[r²SCAN+rVV10] Sr2PdO3(001) deposited on TmN(100): work of separation (WoS) = 1.34 J m-2, minimum distance across the interface d_min = 2.28 Å, interface dipole Δ = -1.38 eV
[r²SCAN+rVV10] TiN(100) deposited on AgSbF6(100) (remark: this method failed a lab check: work of separation): work of separation (WoS) = 2.09 J m-2
[r²SCAN with HSE06 band edges] TaGe2/Si(100) interface: Schottky barrier Φ_n = 0.37 eV, Schottky barrier Φ_p = 0.75 eV
[r²SCAN+rVV10 with HSE06 band edges] I-42m Ag2BaGeS4(001) on Fm-3m Xe(100): VBO (film − the substrate) = 2.76 eV, CBO (film − the substrate) = -2.58 eV
[r²SCAN+rVV10] Fd-3m LaRu2(111) on I41/amd SrCu2O2(100): minimum distance across the interface d_min = 2.19 Å, interface dipole Δ = 0.31 eV
[r²SCAN+rVV10] Nb4O5(101) deposited on GeS2(001): minimum distance across the interface d_min = 2.32 Å, interface dipole Δ = -1.80 eV
[r²SCAN with HSE06 band edges] largely disordered MoTl on amorphous ZrO2 with 4.5 O/nm² between them (remark: a learned potential made the glass; doubtful): Schottky barrier Φ_p = 3.251 eV
[r²SCAN+rVV10] Zn(0001) on CaCO3(10−14) (calcite structure): interface spacing = 2.50 Å